Simulation summary

| Formula | Space group | Method | Absorption cross section per unit volume of a small sphere in water from 400 to 700 nm [μm²/μm³] | Absorption cross section per unit volume of a small sphere in water from 700 to 1350 nm [μm²/μm³] |
|---|---|---|---|---|
| Mg4Sn3 | Immm | r2SCAN | 7.5 | 3.1 |
| SnPd3Mg | C2/c | r2SCAN | 31 | 4.8 |
| AgY4Te3 | Cmmm | r2SCAN+rVV10 | 22 | 11 |
| Au3Ge | Pmm2 | r2SCAN | 16 | 2.8 |
| Sc4Rh5Cu | P4/mmm | r2SCAN | 19 | 5.6 |
| cubic perovskite EuLiH3 | - | r2SCAN | 8.0 | 6.6 |
| Mg3CaSr2 | P4/mmm | r2SCAN | 36 | 9.4 |
| Ca4PtGe3 | Pmm2 | r2SCAN | 15 | 7.6 |
| NiAl3 | Cmcm | r2SCAN | 11 | 3.4 |
| Ga2In2Zn | P4/mbm | r2SCAN | 4.0 | 0.98 |
| Hf3N2 | P-3m1 | r2SCAN | 17 | 5.5 |
| RhVMg | I4/mmm | r2SCAN | 11 | 2.9 |